Ba3CaRh2O9 (space group P-3m1, #164), F at the O position (next to 1 Rh), 1/18 substitution / r2SCAN / density of states within about 0.4 eV of the Fermi level: 0.329 states/eV per atom / spin polarisation near the Fermi level: -85.73 % / net spin moment of the cell: 7 μB / largest spin moment on one atom: 0.949 μB
LaRu2AlO6 (space group Pmn21, #31), Ba at the La position, 1/4 substitution / HSE06 / density of states within about 0.4 eV of the Fermi level: 0.224 states/eV per atom